{"compound": "C10H6N4O5Zn", "space_group": "No. 2", "method": "r2SCAN+rVV10 shifted to the HSE06 gap", "refractive index at 589 nm (at 30° from a)": 1.60, "refractive index at 589 nm (at 64° from b)": 2.31, "refractive index at 589 nm (at 28° from c)": 2.31}
{"compound": "Ba2GaBiO", "space_group": "No. 11", "method": "r2SCAN+rVV10 shifted to the HSE06 gap", "refractive index at 589 nm (at 29° from c)": 2.92, "refractive index at 589 nm (at 14° from a)": 3.59, "refractive index at 589 nm (along b)": 4.44}
{"compound": "KScCrCl6", "space_group": "C2/c", "method": "r2SCAN+U+rVV10 shifted to the HSE06 gap", "refractive index at 589 nm (at 34° from c)": 1.69, "refractive index at 589 nm (at 37° from a)": 1.74, "refractive index at 589 nm (along b)": 1.75}
{"compound": "CaAg2F4", "space_group": "No. 65", "method": "r2SCAN shifted to the HSE06 gap", "refractive index at 589 nm (along a)": 1.61, "refractive index at 589 nm (along b)": 1.60, "refractive index at 589 nm (along c)": 1.62}
{"compound": "LiSnF3", "space_group": "R3m", "method": "r2SCAN shifted to the HSE06 gap", "refractive index at 589 nm (across c)": 1.78, "refractive index at 589 nm (along c)": 1.74}
{"compound": "TlPdIO6", "space_group": "No. 149", "method": "r2SCAN shifted to the HSE06 gap", "refractive index at 589 nm (across c)": 2.59, "refractive index at 589 nm (along c)": 2.39}
{"compound": "α-Bi2O2(SeO3)", "space_group": "Aem2", "method": "r2SCAN shifted to the HSE06 gap + spin-orbit coupling", "refractive index at 589 nm (along a)": 2.26, "refractive index at 589 nm (along b)": 2.30, "refractive index at 589 nm (along c)": 2.36}
{"compound": "C12H14N2O8S2", "space_group": "P21/c", "method": "r2SCAN+rVV10 shifted to the HSE06 gap", "refractive index at 589 nm (along b)": 1.61, "refractive index at 589 nm (at 32° from c)": 1.71, "refractive index at 589 nm (at 32° from a)": 1.83}
{"compound": "C15H10ClFO3S", "space_group": "No. 2", "method": "r2SCAN+rVV10 shifted to the HSE06 gap", "refractive index at 589 nm (nearly perpendicular to the bc plane)": 1.72, "refractive index at 589 nm (at 20° from b)": 1.83, "refractive index at 589 nm (at 8° from c)": 2.04}
{"compound": "CsLiCdBr4", "space_group": "P21/m", "method": "r2SCAN+rVV10 shifted to the HSE06 gap", "refractive index at 589 nm (at 21° from c)": 1.80, "refractive index at 589 nm (along b)": 1.81, "refractive index at 589 nm (at 35° from a)": 1.87}
{"compound": "Li3PaS4", "space_group": "P2/c", "method": "r2SCAN shifted to the HSE06 gap", "refractive index at 589 nm (along a)": 2.53, "refractive index at 589 nm (along b)": 2.63, "refractive index at 589 nm (perpendicular to the ab plane)": 2.66}
{"compound": "AlWO4", "space_group": "No. 65", "method": "r2SCAN+U shifted to the HSE06 gap", "refractive index at 589 nm (along a)": 2.47, "refractive index at 589 nm (along b)": 2.16, "refractive index at 589 nm (along c)": 2.59}
{"compound": "monoclinic Li3VF6", "method": "r2SCAN+U shifted to the HSE06 gap", "refractive index at 589 nm (at 28° from a)": 1.44, "refractive index at 589 nm (along b)": 1.47, "refractive index at 589 nm (at 34° from c)": 1.48}
{"compound": "Li2V2Se3S", "space_group": "No. 156", "method": "r2SCAN shifted to the HSE06 gap", "refractive index at 589 nm (across c)": 3.73, "refractive index at 589 nm (along c)": 2.95}
{"compound": "C12H8Ag2N8O6", "space_group": "No. 15", "method": "r2SCAN+rVV10 shifted to the HSE06 gap", "refractive index at 589 nm (at 27° from c)": 1.70, "refractive index at 589 nm (along b)": 2.19, "refractive index at 589 nm (at 30° from a)": 2.34}
{"compound": "K3ScCr2Se6", "space_group": "No. 12", "method": "r2SCAN shifted to the HSE06 gap", "refractive index at 589 nm (perpendicular to the ab plane)": 2.66, "refractive index at 589 nm (along b)": 3.36, "refractive index at 589 nm (along a)": 3.36}